Computed values

cubic perovskite BaMoO3 in Pm-3m, neutral O vacancy defect (v_O), 40-atom cell, from the pure elements
functional: PBE
remark: doubtful
E_f: 5.63 eV

LiB4Ge in Pmmm, neutral B vacancy defect (v_B) (site 1 of 2), 24-atom cell, from the pure elements
functional: LDA
remark: doubtful: it includes the strain energy of another functional's geometry
E_f: 1.32 eV

silver tantalate (AgTaO3) in R-3c, neutral interstitial H atom (H_i), 30-atom cell, from the pure elements
functional: PBE
E_f: 0.88 eV

MgZnO2 in Cm, neutral O vacancy defect (v_O) (site 3 of 8), 32-atom cell, from the pure elements
functional: SevenNet-0 (machine-learned potential)
E_f: 5.47 eV

ScInN2 in P-1, neutral N vacancy (next to 4 In and 2 Sc), 24-atom cell, from the pure elements
functional: PBEsol
remark: doubtful: it relaxed to a cell whose proportions differ from the given one's by over 8%
E_f: 1.88 eV

rock-salt tin(II) telluride, neutral Te vacancy defect (v_Te), 32-atom cell, Te-rich
functional: PBEsol
E_f: 1.99 eV

SbNbO4 in Pna21, neutral Sb vacancy, 48-atom cell, from the pure elements
functional: r2SCAN+rVV10
remark: doubtful: it includes the strain energy of another functional's geometry
E_f: 5.86 eV

LiAgTa2O6 in R3, neutral Ta on the Ag site (Ta_Ag), 40-atom cell, from the pure elements
functional: PET-OMat-S (machine-learned potential)
E_f: -0.32 eV

Cd4MnTe5 in I-4, neutral Cd-on-Te antisite (next to 4 Cd), 30-atom cell, from the pure elements
functional: PBEsol
E_f: 2.97 eV

phase III sodium sulphate, neutral O vacancy defect (v_O) (3-fold site), 28-atom cell, from the pure elements
functional: PBEsol
E_f: 3.00 eV

SnSiC2 in P3m1, neutral Sn vacancy defect (v_Sn) (site 2 of 2), 32-atom cell, from the pure elements
functional: optB86b-vdW
remark: doubtful: it includes the strain energy of another functional's geometry
E_f: 5.48 eV

PtGe2 in Pnnm, neutral Pt-on-Ge antisite, 24-atom cell, Pt-rich
functional: LAK
remark: doubtful: it includes the strain energy of another functional's geometry
E_f: 0.10 eV